DFT results

amorphous HfO₂ film surface with an areal OH density of 6.7/nm², H2O adsorbed on a full inhibitor layer of methoxytrimethylsilane (bound by SiMe3(OMe) + H* → SiC3H9* + CH4O; 2.5 per nm²), 1.19 nm² supercell / optB88-vdW//r2SCAN+rVV10 (remark: r2SCAN+rVV10 missed its lab check on layers' densities and losses; one patch of a glass that a learned potential made) / energy of molecular adsorption, with negative values meaning bound: -0.95 eV